DFT results

Compound & Symmetry & Theory & Result \\
\hline
Ru$_2$RhPt & Pmma & DFT (r2SCAN) & plasma frequency 7.76 eV; square root of the mean-square Fermi velocity 5.50 ×10⁵ m/s; product of resistivity and mean free path 4.83 ×10⁻¹⁶ Ω m²; plasma frequency along the direction where it is lowest 6.60 eV; maximum Drude plasma frequency 8.39 eV; ρ$_{0λ}$ along the best axis 4.10 ×10⁻¹⁶ Ω m² \\
Rh$_2$Zn & C2/m & DFT (r2SCAN) & plasma frequency 4.15 eV; square root of the mean-square Fermi velocity 3.26 ×10⁵ m/s; product of resistivity and mean free path 10.7 ×10⁻¹⁶ Ω m²; plasma frequency along the direction where it is lowest 2.68 eV; maximum Drude plasma frequency 5.35 eV; ρ$_{0λ}$ along the best axis 6.68 ×10⁻¹⁶ Ω m² \\
ScRhPdSb & F$\bar{4}$3m & DFT (r2SCAN) & plasma frequency 4.17 eV; square root of the mean-square Fermi velocity 4.73 ×10⁵ m/s; product of resistivity and mean free path 13.7 ×10⁻¹⁶ Ω m² \\
NiRh$_3$Ir & P$\bar{1}$ & DFT (r2SCAN) & plasma frequency 5.11 eV; square root of the mean-square Fermi velocity 3.26 ×10⁵ m/s; product of resistivity and mean free path 6.88 ×10⁻¹⁶ Ω m²; plasma frequency along the direction where it is lowest 4.88 eV; maximum Drude plasma frequency 5.39 eV; ρ$_{0λ}$ along the best axis 6.40 ×10⁻¹⁶ Ω m² \\
HfAg$_2$Zn$_3$ & P6/mmm & DFT (r2SCAN) & plasma frequency 4.66 eV; square root of the mean-square Fermi velocity 6.77 ×10⁵ m/s; product of resistivity and mean free path 16.1 ×10⁻¹⁶ Ω m²; plasma frequency along the direction where it is lowest 3.99 eV; maximum Drude plasma frequency 5.78 eV; ρ$_{0λ}$ along the best axis 11.4 ×10⁻¹⁶ Ω m² \\
Zn6InGa6 & Immm & DFT (r2SCAN) & plasma frequency 7.78 eV; square root of the mean-square Fermi velocity 11.3 ×10⁵ m/s; product of resistivity and mean free path 9.73 ×10⁻¹⁶ Ω m²; plasma frequency along the direction where it is lowest 7.00 eV; maximum Drude plasma frequency 8.25 eV; ρ$_{0λ}$ along the best axis 8.85 ×10⁻¹⁶ Ω m² \\
Y$_3$Au$_2$Zn & P4/mmm & DFT (r2SCAN) & plasma frequency 4.39 eV; square root of the mean-square Fermi velocity 5.45 ×10⁵ m/s; product of resistivity and mean free path 14.4 ×10⁻¹⁶ Ω m²; plasma frequency along the direction where it is lowest 4.13 eV; maximum Drude plasma frequency 4.51 eV; ρ$_{0λ}$ along the best axis 13.6 ×10⁻¹⁶ Ω m² \\
YCuSn & Pnma & DFT (r2SCAN) & plasma frequency 2.25 eV; square root of the mean-square Fermi velocity 3.69 ×10⁵ m/s; product of resistivity and mean free path 38.6 ×10⁻¹⁶ Ω m²; plasma frequency along the direction where it is lowest 1.70 eV; maximum Drude plasma frequency 2.60 eV; ρ$_{0λ}$ along the best axis 30.8 ×10⁻¹⁶ Ω m² \\
CaMgRh & P$\bar{6}$2m & DFT (r2SCAN) & plasma frequency 3.15 eV; square root of the mean-square Fermi velocity 4.37 ×10⁵ m/s; product of resistivity and mean free path 22.9 ×10⁻¹⁶ Ω m²; plasma frequency along the direction where it is lowest 3.12 eV; maximum Drude plasma frequency 3.19 eV; ρ$_{0λ}$ along the best axis 22.6 ×10⁻¹⁶ Ω m² \\
Sc$_2$HfGa$_9$ & P4/mmm & DFT (r2SCAN) & plasma frequency 6.08 eV; square root of the mean-square Fermi velocity 8.34 ×10⁵ m/s; product of resistivity and mean free path 12.3 ×10⁻¹⁶ Ω m²; plasma frequency along the direction where it is lowest 6.07 eV; maximum Drude plasma frequency 6.08 eV; ρ$_{0λ}$ along the best axis 12.1 ×10⁻¹⁶ Ω m² \\
V$_3$Al$_2$N & P4$_1$32 & DFT (r2SCAN) & plasma frequency 1.47 eV; square root of the mean-square Fermi velocity 1.66 ×10⁵ m/s; product of resistivity and mean free path 40.9 ×10⁻¹⁶ Ω m² \\
Ca$_2$CuAu$_2$ & Immm & DFT (r2SCAN) & plasma frequency 5.01 eV; square root of the mean-square Fermi velocity 7.28 ×10⁵ m/s; product of resistivity and mean free path 15.3 ×10⁻¹⁶ Ω m²; plasma frequency along the direction where it is lowest 3.97 eV; maximum Drude plasma frequency 6.04 eV; ρ$_{0λ}$ along the best axis 11.4 ×10⁻¹⁶ Ω m² \\
Y$_6$Mg$_5$Bi & Immm & DFT (r2SCAN) & plasma frequency 2.51 eV; square root of the mean-square Fermi velocity 3.10 ×10⁵ m/s; product of resistivity and mean free path 25.9 ×10⁻¹⁶ Ω m²; plasma frequency along the direction where it is lowest 2.02 eV; maximum Drude plasma frequency 2.93 eV; ρ$_{0λ}$ along the best axis 19.4 ×10⁻¹⁶ Ω m² \\
CuAu$_3$Al$_2$ & C2/m & DFT (r2SCAN) & plasma frequency 5.76 eV; square root of the mean-square Fermi velocity 8.60 ×10⁵ m/s; product of resistivity and mean free path 13.5 ×10⁻¹⁶ Ω m²; plasma frequency along the direction where it is lowest 5.39 eV; maximum Drude plasma frequency 5.97 eV; ρ$_{0λ}$ along the best axis 12.5 ×10⁻¹⁶ Ω m² \\
Zr$_2$FePdCu$_2$In$_2$ & P$\bar{4}$m2 & DFT (r2SCAN) & plasma frequency 3.19 eV; square root of the mean-square Fermi velocity 3.69 ×10⁵ m/s; product of resistivity and mean free path 18.6 ×10⁻¹⁶ Ω m²; plasma frequency along the direction where it is lowest 3.16 eV; maximum Drude plasma frequency 3.21 eV; ρ$_{0λ}$ along the best axis 18.5 ×10⁻¹⁶ Ω m² \\
MnPd$_6$In$_5$ & Cmmm & DFT (r2SCAN) & plasma frequency 6.48 eV; square root of the mean-square Fermi velocity 9.15 ×10⁵ m/s; product of resistivity and mean free path 11.1 ×10⁻¹⁶ Ω m²; plasma frequency along the direction where it is lowest 6.30 eV; maximum Drude plasma frequency 6.75 eV; ρ$_{0λ}$ along the best axis 10.2 ×10⁻¹⁶ Ω m² \\